[HSE06 on r2SCAN geometries] amorphous In-Ga oxide (In:Ga = 2:1), O atom (bonded to 2 In and 1 Ga; to 3 In and 1 Ga without the defect; 3.06 Å from the defect) at an O vacancy with one H 2.6 Å away (charge -1; as H on metal; the missing O was bonded to 2 In and 1 Ga; the metals nearest to the vacant site are In at 1.4 Å, In at 1.9 Å, Ga at 2.2 Å, In at 3.4 Å and In at 3.4 Å) (remark: such values missed their lab check; a learned potential made the glass; metals trap two of the electrons, and in HSE06 such forms are almost never as stable as charge +1; the sign means little, as η is near 1): quadrupole coupling C_Q of ¹⁷O = 4.97 MHz
[ωB97M-V/SMD//B3LYP-D4] Si-Si bond cleavage in Si(SiH3)2(OH)-SiH3 (a cluster model of silicon) by OH⁻ in aqueous solution, 2 additional explicit water molecules, 1 M etchant, associative mechanism (remark: this method missed its lab check): gas-phase electronic part of the Gibbs energy barrier at 25 °C = 26.9 kJ/mol, continuum solvation part of the Gibbs energy barrier at 25 °C = 17.3 kJ/mol, zero-point part of the Gibbs energy barrier at 25 °C = 1.1 kJ/mol, thermal enthalpy part of the Gibbs energy barrier at 25 °C = -5.6 kJ/mol, entropic (-TΔS) part of the Gibbs energy barrier at 25 °C = 14.9 kJ/mol
[PBEsol on r2SCAN+rVV10 geometries] free-standing TiO2(110) thin film (rutile, P42/mnm, 6 cation layers), 2×1 in-plane supercell, bare slab, 1 Ta replacing Ti plus 1 N replacing O in a 38 Å² cell, dopants one cation layer below the surface (remark: the same calculation in r2SCAN+rVV10 missed its lab check): segregation energy from the film's middle (negative if favorable) = -0.114 eV per Ta
[r2SCAN+rVV10] β-Si3N4(0001) with 6.0 NH2 and 6.0 NH per nm², reaction N-H* + N-Zr(NMe2)3* → (N)2Zr(NMe2)2* + HNMe2 (later ligand exchange; following N-H* + Zr(NMe2)4 → N-Zr(NMe2)3* + HNMe2; the grafted Zr is bonded to one NH and one NH2 of the surface), 1.50 nm² cell (remark: may be largely strain): length of the new Zr-N bond in the product = 2.23 Å
[r2SCAN on HSE06 geometries] alpha-Al2O3 (R-3c), C on Al's site next to La on Al's site, charge +2, spin 1/2, about C1 symmetry, nucleus: Al with 5 O at 1.79 to 1.97 Å, 2.69 Å from the atom with the most spin (remark: the isotropic part lacks core polarization): isotropic ²⁷Al hyperfine coupling a = -11.2 MHz, axial ²⁷Al hyperfine coupling b (A∥ = a + 2b) = 0.63 MHz
[PBEsol with a finer k-mesh on r2SCAN+rVV10 geometries] short-circuited IrO2(100)/Pca2_1-Hf0.5Zr0.5O2(001)/IrO2(100) heterostructure with each electrode terminated by its O plane, 8 cation planes thick, ordered alloy, rutile IrO2 strained to fit the film, abrupt single-domain model, polarization counted from cubic fluorite, with 1/2 O added and 1/2 H added for each outermost cation at its top interface, at the top electrode (remark: the same calculation in r2SCAN+rVV10 missed its lab check; sensitive to spin; includes any change in the interface's bonding): change in the electron barrier on polarization switching (pointing away from the electrode minus toward it) = 0.08 eV
[r2SCAN meta-GGA] NbAl3 (niobium trialuminide) (#139), Rh diffusion by exchange with a vacancy, on the Al sublattice, in a pair with one Al vacancy (remark: this method missed its lab check): activation energy of diffusion at a fixed vacancy concentration = 1.91 eV
[HSE06 ΔSCF on r2SCAN+rVV10 geometries] clean 4H-SiC (11-20), C atom (in C2H5; bonded to 2 H and C, and to Si of the surface) of reacted ZnEt2 (split into C2H5Zn (on C and Si) and C2H5 (on Si)), adsorbed at an areal density of 0.93/nm² (remark: its lab check passed, but had no case like this; other products may be lower): core-level C 1s binding energy (from the vacuum level of the adsorbate-free surface, calibrated to one measured line) = 289.03 eV, core-level C 1s binding-energy shift (relative to the substrate's own line) = 1.14 eV
[r2SCAN meta-GGA] InP (F-43m) with Sn on 3.12% of the P sites (6.1×10²⁰ cm⁻³), periodic array of neutral dopants, at the undoped r2SCAN+rVV10 lattice, no spin-orbit coupling (remark: not checked against measurements; its carriers are neither clearly free nor bound; the valence band edge is ill-defined): theoretical mean energy of the majority-spin impurity band in the gap (above the valence band edge) = 0.12 eV, theoretical bottom of the majority-spin impurity band in the gap (above the valence band edge) = -0.02 eV, theoretical top of the majority-spin impurity band in the gap (above the valence band edge) = 0.29 eV, filling of the majority-spin impurity band in the gap = 79 %, share on Sn of the majority-spin impurity band in the gap = 21 %, share on Sn's neighbors of the majority-spin impurity band in the gap = 18 %
[transition-state theory with Eckart tunneling on CCSD(T)//ωB97X-D3(BJ)] oxidative addition reaction CuCl + HBr → CuHBrCl in the gas phase (remark: the same calculation in ωB97M-V missed its lab check on rates; needs a change of spin, so may be far slower; may be far slower at low pressure; a path in another spin may be far faster; its basis overbinds saddles with such heavy atoms, so the barrier is probably too low): log10 of the rate constant in cm³ molecule⁻¹ s⁻¹ (100 °C, triplet path, high-pressure limit) = -44.6, log10 of the rate constant in cm³ molecule⁻¹ s⁻¹ (200 °C, triplet path, high-pressure limit) = -37.5, log10 of the rate constant in cm³ molecule⁻¹ s⁻¹ (300 °C, triplet path, high-pressure limit) = -32.8, log10 of the rate constant in cm³ molecule⁻¹ s⁻¹ (400 °C, triplet path, high-pressure limit) = -29.5
[HSE06 hybrid DFT] Ge dangling bond (backed by two Ge and one Si) with P in place of the Ge near the interface of SiO2 on relaxed Si0.25Ge0.75(001), Si0.25Ge0.75 side of interface 2, d = 0.5 Å (remark: one site in one model; not checked against measurements): passivation reaction energy (negative if exothermic) exchanging atoms with black P and Ge (Fermi level at mid-gap of Si0.25Ge0.75) = -0.91 eV
[r2SCAN meta-GGA] Pb on Al sites at the Σ9 (221)[1-10] STGB in fcc Al, Pb at one atom per 0.48 nm² of GB, loading along the GB normal at 0 K, no Poisson relaxation, 80-site bicrystal cell, narrowest dimension 5.6 Å, GB separation 14 Å, strain from clean bicrystal length L_0, σ > 0 in tension (remark: a rearranged structure's, as it has already given way in part): normal stress (at 6% strain) = 2.8 GPa, normal stress (at 9% strain) = 5.2 GPa, normal stress (at 12% strain) = 4.7 GPa, normal stress (at 15% strain) = 5.2 GPa, normal stress (at 18% strain) = 5.5 GPa, normal stress (at 18.75% strain) = 4.6 GPa
[r2SCAN meta-GGA] P63mc GaN containing 2.7×10²¹ cm⁻³ of Ti_Ga substitutional defects (6.25% of Ga sites), periodic array of neutral dopants, undoped r2SCAN lattice, site symmetry m, no SOC (remark: not checked against measurements; another form is close in energy, and other methods may prefer it; one dopant per cell can't show mixed charge states; dopant states pin the Fermi level, so the carrier count is an estimate): number of free electrons per dopant = 0.10
[harmonic transition-state theory on RPBE//rev-vdW-DF2] Si2Cl6* → 2 SiCl3* reaction on silicon-terminated Mo3Si(110) carrying a 3.0 nm⁻² CO precoverage, cell cross-section 1.35 nm^2 (remark: any barrier to entering the layer is left out; DFT didn't follow the whole path; may be too fast, as any rise to the separated fragments isn't counted): log10 of the reaction probability per collision from the gas (300 °C, if the layer doesn't block it) = -21.8
[DFT (PBEsol)] Ti diffusion along the coincidence interface of Ru(0001) with Si-terminated 3C-SiC(111), coincidence-site match of 4:3 surface cells, θ = 30°, SiC strain 1.4%, 1.4% (remark: the same calculation in r2SCAN missed its lab check; an idealized interface): energy of the substitutional Ti above the most stable state of Ti there = 0.00 eV, energy of the pair of substitutional Ti and a vacancy on Ru sites above the most stable state of Ti there = 2.17 eV, energy of the Ti interstitial or interstitialcy above the most stable state of Ti there = 3.50 eV
[ωB97M-V/SMD//B3LYP-D4] aqueous In-Sb scission with HBr as the etching species (In(OH)2(H2O)-SbH2 cluster for InSb), 3 additional explicit water molecules, 1 M preassociated etchant, incoming ligand binds to the metal first (remark: this method missed its lab check; the metal has fewer neighbors than in many solids, so may react far more easily than its film; the metal may hold too few waters; ωB97M-V's barriers on metals are below measured ones): Gibbs energy barrier at 25 °C (largest rise from the reactants or any minimum reached first) = 133.2 kJ/mol, log10 of the Eyring rate per bond in s⁻¹ (25 °C, 1 mol/L of preassociated etchant) = -10.5
[r2SCAN on HSE06 geometries] tetragonal strontium titanium oxide (#140), Al-vacancy pair (AlTi–VO), charge +2, spin 1/2, on the O site with 4 Sr and 2 Ti at a mean 2.49 Å, about C1 symmetry, nucleus: O with 1 Al at 1.85 Å, 1 Ti at 1.93 Å and 3 Sr at 2.74 to 2.85 Å, 2.64 Å from the atom with the most spin, mean of 2 alike (remark: some of the distortion may be the host's own): quadrupole coupling eQVzz/h of ¹⁷O = -1.39 MHz, net spin on the atom (in its Voronoi cell) = 0.021 electrons
[HSE06 hybrid DFT] N_O + H near the interface of amorphous HfO2 on amorphous In2O3, in the amorphous In2O3, 5.5 Å away from interface 1 (remark: one site in one model; includes a wider rearrangement of the stack; an unsure charge correction; the passivant doesn't stay bonded at the defect; not checked against measurements): passivation reaction energy (negative if exothermic) exchanging atoms with H2 molecules (Fermi level at mid-gap of amorphous In2O3) = -2.71 eV
[r2SCAN meta-GGA] amorphous 3:2:1 indium-gallium-zinc oxide, In atom (with a share of the trapped electrons; neighbours O at 2.13, 2.20, 2.23, 2.23 and 2.42 Å; nearest metal Ga at 3.07 Å; 1.98 Å from the defect) at an O vacancy (charge 0; the missing O was bonded to 3 In and 1 Ga; nearest metals Ga at 1.6 Å, In at 2.0 Å, In at 2.6 Å, In at 2.6 Å and In at 3.6 Å) (remark: such values missed their lab check, which had only other elements; a learned potential made the glass): quadrupole coupling C_Q of ¹¹⁵In = 146 MHz, field-gradient asymmetry η = 0.09
[ωB97M-V/SMD//B3LYP-D4] Si–O bond cleavage in Si(OH)2F-OSi(OH)3 (a cluster model of SiO2) by F⁻ in aqueous solution, 2 additional explicit water molecules, 1 M etchant, associative mechanism (remark: this method missed its lab check; the change with temperature is unreliable): Gibbs energy barrier at 80 °C (largest rise from the reactants or any minimum reached first) = 62.5 kJ/mol, log10 of the Eyring rate per bond in s⁻¹ (80 °C, 1 mol/L of etchant) = 3.6
[HSE06 ΔSCF on r2SCAN+rVV10 geometries] bare Cu2O(111), C atom (in C3H7Cl2Si; bonded to 2 H, C and Si) of reacted Si(nPr)Cl3 (split into C3H7Cl2Si (on Cu and O) and Cl (on Cu)), coverage 0.81 per nm² (remark: its lab check passed, but had no case like this; another termination may be more stable; the surface is metastable, as it has a lower form; includes a rearrangement of the slab; other products may be lower): core-level C 1s binding energy (from the vacuum level of the adsorbate-free surface, calibrated to one measured line) = 290.08 eV
[HSE06 hybrid DFT] Si2N2O (disilicon dinitride oxide) (#36), migration of the C interstitial, path: the lowest for long-range travel, charge 0 (remark: a rival form or path lies close; a doubtful electronic state; not checked against measurements): migration volume (positive if pressure raises the barrier) = 2.9 Å³, slope of the migration barrier with tensile biaxial strain in the (001) plane = -25 meV/%, slope of the migration barrier with tensile strain under uniaxial stress along [100] = -4 meV/%
[harmonic transition-state theory on optB88-vdW//rev-vdW-DF2] surface decomposition of MoOI4* to MoOI3* + I* on the Si termination of Mo5Si3(110) (remark: the same calculation in rev-vdW-DF2 missed its lab check on barriers): log10 of the forward rate constant in s⁻¹ (200 °C) = 12.0, log10 of the forward rate constant in s⁻¹ (300 °C) = 12.1, log10 of the forward rate constant in s⁻¹ (400 °C) = 12.2, log10 of the backward rate constant in s⁻¹ (300 °C, per site at unit coverages) = 0.8, log10 of the reaction probability per collision from the gas (300 °C) = 0.0
[ωB97X-D3(BJ)] gas-phase oxidative addition Rh(EtCp) + H2S → RhH(EtCp)(SH): transition-state entropy at 298 K and 1 bar (relative to the separated reactants, triplet path, step 1 of 2) = -149.0 J/(mol K), zero-point contribution to the transition-state enthalpy (relative to the separated reactants, triplet path, step 1 of 2) = 4.1 kJ/mol
[r2SCAN meta-GGA] polar orthorhombic (Pca21) HfO2 with Nd on 6.25% of the cation sites and compensating vacancies on 1.56% of the O sites, (111) thin film, +2% epitaxial strain, one Hf30Nd2O63 SQS supercell, lowest unconstrained path found for ferroelectric switching of 32 f.u. (remark: not checked against measurements): switching barrier = 40.5 meV per formula unit
[PBEsol on HSE06 geometries] ordered Hf0.5Zr0.5O2 (#7), Y-Y pair (YHf–YZr), polar orthorhombic polymorph, (001) planes occupied alternately by hafnium and zirconium, defect with net charge -1, electron spin 1/2 and symmetry close to C1 (remark: this charge is never the stable one): net spin on all the Hf atoms = -0.02 electrons, net spin on all the O atoms = 1.03 electrons, net spin on all the Y atoms = 0.00 electrons, net spin on all the Zr atoms = -0.01 electrons
[B3LYP-D4/C-PCM] the aqueous cleavage of the Si-O bond of Si(OH)3-OB(OH)3⁻ (a cluster model of borosilicate glass) by HF with H3PO4, 3 further explicit waters, etchant at 1 mol/L, its parts already together, associative path (remark: this method missed its lab check): Gibbs energy rise at 25 °C (between the two points that set ωB97M-V's barrier) = 66.9 kJ/mol
[HSE06 ΔSCF] SiO2/strained-Si0.75Ge0.25(001) (in-plane lattice constant of Si), Si atom (bonded to 4 Si at 2.34 to 2.62 Å; 2.1 Å from the defect's centre; 3.4 Å into the Si0.75Ge0.25 from the interface) at a Ge vacancy (charge -1; spin moment 1 μB; 2.1 Å into the Si0.75Ge0.25 from the interface) in a stack (remark: atoms' shifts narrowly missed their lab check; one small model of the interface; the alloy is an ordered stand-in; the mean of any spin-split line; the frozen core made Si's shifts 12% too large in test molecules): core-level Si 2p binding-energy shift (relative to the mean line inside the Si0.75Ge0.25 without the defect) = -0.89 eV
[CCSD(T)//ωB97X-D3(BJ)] the gas-phase protolysis RuClF4 + HCl → RuCl2F3 + HF (remark: the same calculation in ωB97M-V missed its lab check on transition metals' reaction enthalpies): reaction enthalpy at 298 K = -35.5 kJ/mol
[LAK on r2SCAN geometries] amorphous 2:1:2 indium-gallium-zinc oxide, In atom (bonded to 6 O; 3.83 Å from the defect) at two interstitial H from a split H2 (charge 0; as one H on metal and a hydroxyl; the metals nearest to either H are In at 1.9 Å, Zn at 2.4 Å, Zn at 2.4 Å, Zn at 2.5 Å and Zn at 2.5 Å) (remark: such values missed their lab check, which had only other elements; a learned potential made the glass; the sign means little, as η is near 1): quadrupole coupling C_Q of ¹¹⁵In = -97 MHz
[HSE06 hybrid DFT] non-defective Hf-O bond near the HfSiO4-on-Si(001) interface, 1.4 Å into the amorphous HfSiO4 from interface 1, the upper (001) face of Si against HfSiO4, total charge 0, reaction: Hf-O + H2O → Hf-OH + H-O (remark: one path at one site in one model; the bonds that change differ from those named; not checked against measurements): energy of the initial state relative to the neutral site alone and H2O in the gas = 0.02 eV, energy of the transition state relative to the neutral site alone and H2O in the gas = 1.65 eV, energy of the final state relative to the neutral site alone and H2O in the gas = 1.16 eV
[RPBE//rev-vdW-DF2] *Hf(NH3)I3 → *Hf(NH3)I2 + *I on the Hf/N-terminated HfN(100) facet (remark: this method puts whole depositions too far uphill): reaction energy (each species adsorbed separately) = -0.19 eV